We ran RPBE on the (010) surface of Ca2AuN in Cmcm, orthorhombic and found that its nitrogen adsorption energy calculated with the RPBE functional is 1.61 eV.
When the (104) surface of YTi2Ir2 in I4/mmm, tetragonal is calculated with DFT (r2SCAN), the surface energy γ is 1.87 J/m².
We ran DFT (r2SCAN) on the (10-10) surface of RbScO2 in P63/mmc, hexagonal and found that its surface energy γ is 0.69 J/m².
We ran an optimally tuned hybrid (PBE-based, with a spin-orbit correction) on scheelite HfGeO4 and found that its computed smallest vertical gap minus fundamental gap at the optimally tuned hybrid level is 0.17 eV.